DFT results

crystal, space group, system, theory, result
Mo2Tc2C3, "P-6m2, no. 187", (10-11) face, r²SCAN, surface energy γ 3.36 J m-2
HfZrO4, P-1, -, r²SCAN, ρ 7.92 g/cm³; energy relative to competing phases 0 meV atom⁻¹; cohesive energy (E_coh) 7.67 eV/atom
NbTeI, "C2/m, no. 12", -, r2SCAN+D4, exfoliation energy (E_exf) 13.6 meV/Å²
hexagonal BaTcO3, -, (21-30) face, r²SCAN, IP 3.36 eV